Calculations on SiH4 adsorbed on a-HfO2 with an OH site density of 6.7 sites/nm² (in-plane cell area 1.19 nm²) with transition-state theory on rev-vdW-DF2//r2SCAN+rVV10 (remark: not checked against measurements; one patch of a glass that a learned potential made) yield a Arrhenius activation energy of molecular desorption (250 °C) of 0.21 eV, a log10 of the rate constant of molecular desorption in s⁻¹ (150 °C) of 11.8, a log10 of the rate constant of molecular desorption in s⁻¹ (250 °C) of 12.3, a log10 of the rate constant of molecular desorption in s⁻¹ (350 °C) of 12.6 and a log10 of the rate constant of molecular desorption in s⁻¹ (450 °C) of 12.8.